When CHC(CF2)O adsorbed on Cu(111) is calculated with RPBE//rev-vdW-DF2 (remark: the same calculation in rev-vdW-DF2 missed its lab check), the formation energy with CH4(g), H2O(g), HF(g) and H2(g) as reference species is 8.05 eV. We ran r2SCAN+rVV10 on a surface O atom (bonded to H and 2 Hf, and to Hf of the adsorbate; 0.5 Å below the adsorbate-free surface's top heavy atom) beside reacted HfBr4 (split into Br3Hf (on Hf and O) and Br (on Hf)) on hydroxylated monoclinic HfO2(-111), with 2.3 terminal OH and 2.3 bridging OH per nm² (coverage 0.76 per nm²) (remark: other products may be lower) and found that its d(O–H) is 0.97 angstrom, its d_min(O–Hf) is 2.30 angstrom, its distance from O to its farthest bonded Hf neighbor is 2.38 angstrom and its O–Hf bond length to the adsorbate is 2.24 angstrom. We ran PBEsol ΔSCF on r2SCAN+rVV10 geometries on a C atom (bonded to 2 H, C and Ga, and to Ti of the surface) of intact adsorbed GaEt3 on pristine (001) facet of C54-type TiSi2 (surface coverage 0.64 nm⁻²) (remark: its lab check passed, but had no case like this; the thin slab distorts; the surface is metastable, as it has a lower form; at best metastable, as a reacted form is lower) and found that its E_B(C 1s) (E_F = 0, calibrated to one experimental line) is 284.20 eV. When an In atom (bonded to 6 O; 3.38 Å from the defect) at an O vacancy holding two H (charge +2; as one H on metal and a hydroxyl; the missing O was bonded to 4 In; nearest metals In at 2.0 Å, In at 2.1 Å, In at 2.7 Å, In at 2.8 Å and In at 3.8 Å) in amorphous In2O3 (a-In2O3) is calculated with r²SCAN (remark: not checked against measurements; a learned potential made the glass; without the cell's charged background, about 0.2 eV higher per unit of positive charge; with the core hole its sign may differ), the In 1s BE shift (initial state only) vs. mean In BE of the defect-free film is -0.06 eV and the defect-induced initial-state shift in the In 1s binding energy of the same atom is -0.08 eV. When Au on Hf's site in HfZrO4 (Pc) (polar orthorhombic phase, Hf and Zr in alternate (001) planes, charge -3) is calculated with r²SCAN (remark: such values missed their lab check), the O 1s initial-state CLS (binding-energy scale, perfect-crystal reference) of one atom at a distance of 2.1 Å from the defect centre is 0.05 eV, the O 1s initial-state CLS (binding-energy scale, perfect-crystal reference) of one atom at a distance of 2.3 Å from the defect centre is 0.12 eV, the initial-state O 1s core-level binding-energy shift relative to the perfect crystal (single atom 2.4 Å from the defect center, lower value of the 2 inequivalent sites at that distance) is -0.94 eV, the initial-state ΔE_B(O 1s) w.r.t. perfect crystal (one atom at r = 2.4 Å from defect center, higher-valued of 2 site types at this r) is -0.83 eV, the O 1s initial-state CLS (binding-energy scale, perfect-crystal reference) of one atom at a distance of 2.6 Å from the defect centre is -0.89 eV and the O 1s initial-state CLS (binding-energy scale, perfect-crystal reference) of one atom at a distance of 2.8 Å from the defect centre is -0.92 eV. We ran r²SCAN on tetragonal (P42/nmc) HfO2:Mn with Mn at a cation-site fraction of 3.12% and compensating V_O at an O-site fraction of 1.56% (fully relaxed, single Hf31MnO63 SQS) (remark: not checked against measurements; the tetragonal cell is distorted, and is tetragonal only on average; the cell is held, and may deform if free) and found that its average ion-clamped dielectric constant ε_∞ is 4.67. When initially bare Si(100), with buckled dimers (p(2×2)), after adsorbing 3.4 HCl per nm² (1.18 nm² cell) is calculated with r2SCAN+rVV10 (remark: from a provisional projection), the mean H-Si ICOHP for added hydrogen bonded to 1 Si is -6.14 eV and the ICOBI_avg (H–Si) for added H with 1 H–Si bonds is 0.94. We ran HSE06 on F on C's site next to a vacancy of Si in 4H-SiC (P63mc) (4H polytype, charge +2, spin 3/2, on the hexagonal site of Si and the quasi-cubic site of C, about Cs symmetry, nucleus: Si with 4 C at 1.84 to 1.89 Å, 1.84 Å from the atom with the most spin, mean of 4 alike) (remark: a state with opposed spins is lower; not HSE06's ground state) and found that its Voronoi spin population of the atom is 0.011 electrons, its s-projected spin magnetization within the atom's PAW sphere is -0.004 electrons, its PAW-sphere p spin population of the atom is -0.008 electrons and its N_d↑ − N_d↓ in the atom's PAW sphere is 0.012 electrons. We ran ωB97M-V//ωB97X-D3(BJ) on gaseous SiEt2 (name: diethylsilicon) (remark: not checked against measurements) and found that its vertical ionization potential is 7.97 eV, its ionization energy (adiabatic) is 7.54 eV, its electron affinity (vertical) is 0.30 eV and its anion VDE is 0.49 eV. When an Al-for-Zr substitution (AlZr) in monoclinic ZrO2 (charge +1, spin 1, about C1 symmetry, nucleus: O with 3 Zr at 2.15 to 2.23 Å, 2.6 Å from the atom with the most spin) is calculated with HSE06 (remark: a lower, rearranged state exists), the isotropic ¹⁷O HFCC is -25.0 MHz, the A_dip(¹⁷O) (A∥ = A_iso + 2A_dip) is -60.0 MHz, the ¹⁷O quadrupolar coupling constant C_Q is -12.9 MHz, the asymmetry of the EFG tensor is 0.03, the Voronoi spin population of the atom is 0.782 electrons and the s-projected spin magnetization within the atom's PAW sphere is 0.012 electrons. We ran r2SCAN ΔSCF on HSE06 geometries on a Si atom (bonded to 3 C at 1.84 to 1.85 Å; 2.0 Å from the defect's centre; 2.1 Å into the 4H-SiC from the interface) at a C vacancy (charge +2; 3.8 Å into the 4H-SiC from the interface) in a stack of SiO2/4H-SiC(11-20) interface (remark: atoms' shifts narrowly missed their lab check; one small model of the interface; the frozen core made Si's shifts 12% too large in test molecules) and found that its Si 2p binding energy shift with respect to the same atom without the defect is 0.97 eV. When P21/c HfO2 with 3.12% of the cations replaced by Sr, charge-balanced by O vacancies at 1.56% site concentration (epitaxially strained to the (001) plane of the polar phase at +1% biaxial strain, in its own lowest-energy orientation, single Hf31SrO63 SQS) is calculated with r2SCAN+rVV10 (remark: not checked against measurements), the film energy relative to the polar orthorhombic phase (Pca2_1) film is -29.7 meV per formula unit. When an extra Cl atom in amorphous Ta36Si14N50 (mean over cells, without zero-point energy) is calculated with r²SCAN (remark: not checked against measurements; a most stable site has a host atom moved to another place, and a lower one may have been missed; the glass itself settled at a site, which makes this unsure; a learned potential made the glass), the dissolution energy per atom from gaseous Cl2 at the most stable site is -0.93 eV. When N on O's site next to a vacancy of O in HfSiO4 (I41/amd) (charge -1, atom: N with 1 Si at 1.67 Å and 2 Hf at 2.03 to 2.11 Å, part of the defect) is calculated with PBEsol ΔSCF on r2SCAN geometries (remark: such values missed their lab check), the N 1s binding energy minus that of nitrogen substituting for oxygen in charge state -1 is 0.21 eV. We ran rev-vdW-DF2//r2SCAN+rVV10 on MoO2Cl2 adsorbed on a full inhibitor layer of methanesulfonic acid (bound by MeSO3H + OH* → CH3SO3* + H2O; 3.4 per nm²) on amorphous SiO2 surface with an OH density of 4.1 nm⁻² (lateral cell area: 1.45 nm²) (remark: not checked against measurements; one patch of a glass that a learned potential made; the slab has a lower form) and found that its E_ads of the molecule (negative = bound) is -0.46 eV. When a Cl atom (no bond to the surface; accepting 3 H bonds from N) of reacted HCl (split into Cl (with no bond to the surface) and H (on N)) on β-Si3N4(10-10) slab terminated by 4.5 NH2 and 4.5 NH per square nanometer of surface (surface coverage 0.76 nm⁻²) is calculated with r2SCAN+rVV10 (remark: other products may be lower), the shortest H···acceptor distance among hydrogen bonds accepted from N is 2.08 angstrom and the vertical distance above the highest heavy atom of the adsorbate-free surface is 0.6 angstrom.